CuBeGaSe3 in C2221, #20 (temperature: 600, bands: hse06, carriers: electrons, doping: 19) was studied in phonons at Γ and the response to a field (r2SCAN), where its zero-frequency dielectric constant ε(0) given to AMSET equals 10.0 and its effective polar phonon frequency in energy units equals 38 meV.
Ga4SnSb2Te in I-4, #82 (temperature: 600, bands: hse06, carriers: electrons, doping: 19) was studied in phonons at Γ and the response to a field (r2SCAN+rVV10), where its zero-frequency dielectric constant ε(0) given to AMSET equals 17.6 and its effective polar phonon frequency in energy units equals 22 meV.
CsZn4P3 in P4/mmm, #123 was studied in phonons at Γ and the response to a field (r2SCAN+rVV10), where its zero-frequency dielectric constant ε(0) given to AMSET equals 20.3 and its effective polar phonon frequency in energy units equals 26 meV.
ordered Cd0.5Zn0.5Te in I-42d, #122 was studied in phonons at Γ and the response to a field (r2SCAN+rVV10), where its zero-frequency dielectric constant ε(0) given to AMSET equals 10.5 and its effective polar phonon frequency in energy units equals 22 meV.
Within phonons at Γ and the response to a field (r2SCAN+rVV10), InSbS4 in P2/m, #10 is found to have a zero-frequency dielectric constant ε(0) given to AMSET of 14.4 and an effective polar phonon frequency in energy units of 37 meV.
magnesium boron nitride in P63/mmc, #194 was studied in phonons at Γ and the response to a field (r2SCAN), where its zero-frequency dielectric constant ε(0) given to AMSET equals 8.7 and its effective polar phonon frequency in energy units equals 67 meV.
MgZn2S3 in Cmc21 was studied in phonons at Γ and the response to a field (r2SCAN+rVV10), where its zero-frequency dielectric constant ε(0) given to AMSET equals 7.6 and its effective polar phonon frequency in energy units equals 46 meV.
CuGaTeS in I212121, #24 (temperature: 600, bands: hse06, carriers: holes, doping: 19) was studied in phonons at Γ and the response to a field (r2SCAN+rVV10), where its zero-frequency dielectric constant ε(0) given to AMSET equals 12.1 and its effective polar phonon frequency in energy units equals 32 meV.
ZnInPSe in R3m, #160 was studied in phonons at Γ and the response to a field (r2SCAN), where its zero-frequency dielectric constant ε(0) given to AMSET equals 11.3 and its effective polar phonon frequency in energy units equals 31 meV.
CaRh2O4 in Pnma, #62 was studied in phonons at Γ and the response to a field (r2SCAN), where its zero-frequency dielectric constant ε(0) given to AMSET equals 12.9 and its effective polar phonon frequency in energy units equals 52 meV.
Bi2Ga4O9 in P21212 (temperature: 900, bands: hse06, carriers: electrons, doping: 19) was studied in phonons at Γ and the response to a field (r2SCAN), where its zero-frequency dielectric constant ε(0) given to AMSET equals 16.1 and its effective polar phonon frequency in energy units equals 52 meV.
Within phonons at Γ and the response to a field (r2SCAN), BeZnSi2P4 in I-4, #82 is found to have a zero-frequency dielectric constant ε(0) given to AMSET of 10.6 and an effective polar phonon frequency in energy units of 58 meV.
Within phonons at Γ and the response to a field (r2SCAN+rVV10), PbSb2Te4 in R-3m (temperature: 900, carriers: electrons, doping: 19) is found to have a zero-frequency dielectric constant ε(0) given to AMSET of 156.1 and an effective polar phonon frequency in energy units of 17 meV.
Within phonons at Γ and the response to a field (r2SCAN), Ag2InAlSe2S2 in C2, #5 is found to have a zero-frequency dielectric constant ε(0) given to AMSET of 9.3 and an effective polar phonon frequency in energy units of 26 meV.
kawazulite (Bi2Te2Se) (temperature: 600, bands: hse06, carriers: electrons, doping: 19) was studied in phonons at Γ and the response to a field (r2SCAN+rVV10), where its zero-frequency dielectric constant ε(0) given to AMSET equals 60.2 and its effective polar phonon frequency in energy units equals 18 meV.
LaHBr2 in P63/mmc, #194 was studied in phonons at Γ and the response to a field (r2SCAN+rVV10), where its zero-frequency dielectric constant ε(0) given to AMSET equals 7.0 and its effective polar phonon frequency in energy units equals 33 meV.
MgBeSi2Sb4 in I-4, #82 was studied in phonons at Γ and the response to a field (r2SCAN), where its zero-frequency dielectric constant ε(0) given to AMSET equals 13.0 and its effective polar phonon frequency in energy units equals 34 meV.
Within phonons at Γ and the response to a field (r2SCAN+rVV10), CaCdSeS in P3m1, #156 is found to have a zero-frequency dielectric constant ε(0) given to AMSET of 9.8 and an effective polar phonon frequency in energy units of 31 meV.
cesium telluride in Pnma, #62 was studied in phonons at Γ and the response to a field (r2SCAN), where its zero-frequency dielectric constant ε(0) given to AMSET equals 8.4 and its effective polar phonon frequency in energy units equals 11 meV.
Within phonons at Γ and the response to a field (r2SCAN+rVV10), TaI2Cl2 in Immm is found to have a zero-frequency dielectric constant ε(0) given to AMSET of 7.4 and an effective polar phonon frequency in energy units of 22 meV.
CaIr2P2 in P3221, #154 was studied in phonons at Γ and the response to a field (r2SCAN+rVV10), where its zero-frequency dielectric constant ε(0) given to AMSET equals 43.9 and its effective polar phonon frequency in energy units equals 28 meV.
MgSb4Se7 in P-3m1, #164 (temperature: 900, bands: hse06, carriers: holes, doping: 19) was studied in phonons at Γ and the response to a field (r2SCAN+rVV10), where its zero-frequency dielectric constant ε(0) given to AMSET equals 88.1 and its effective polar phonon frequency in energy units equals 23 meV.
Na2Ga2GeS6 in Fdd2, #43 was studied in phonons at Γ and the response to a field (r2SCAN), where its zero-frequency dielectric constant ε(0) given to AMSET equals 8.4 and its effective polar phonon frequency in energy units equals 27 meV.
Within phonons at Γ and the response to a field (r2SCAN+rVV10), AgInTeSe in Cc, #9 is found to have a zero-frequency dielectric constant ε(0) given to AMSET of 11.9 and an effective polar phonon frequency in energy units of 21 meV.